Simulation summary

Formula; System; Method; Remark; Pull-back force on HF at 13.3 fs [eV/Å]; Pull-back force on HF at 28.3 fs [eV/Å]; Pull-back force on HF at 46.3 fs [eV/Å]; Pull-back force on HF at 64.3 fs [eV/Å]; Pull-back force on HF at 85.3 fs [eV/Å]; Pull-back force on HF at 109.3 fs [eV/Å]
rearranged form of amorphous HfO2 with F, then modified (added HF: 5.0 per nm²); recoil ejection of HF from the surface, 1.587 eV of recoil energy imparted along the outward normal to the entire HF moiety, attached via 1 F–Hf bond with its F lying 2.49 Å beneath the topmost atom, 1.19 nm² simulation cell, 0 K, single run; r²SCAN molecular dynamics; "may be off, as the trajectory didn't conserve energy well; a learned potential made the glass"; 0.68; 0.47; 0.41; 0.27; 0.25; 0.19